DFT results

formula & space group & system & functional & distance from the Se atom to its nearest neighbour, O (charge +6) [Å] & displacement of the Se atom from the lattice site (charge +6) [Å] & distance from the Se atom to its nearest neighbour, Ta (charge 0) [Å] & displacement of the Se atom from the lattice site (charge 0) [Å] \\
\hline
Aurivillius-phase SrBi$_{2}$Ta$_{2}$O$_{9}$ & Cmc2$_{1}$ & Se dopant on an O site (Se$_{\mathrm{O}}$), at the 8b Wyckoff position with 1 Ta nearest neighbours, average distance 1.89 Å & DD-RSH-CAM & 1.69 & 1.35 & 2.49 & 0.75 \\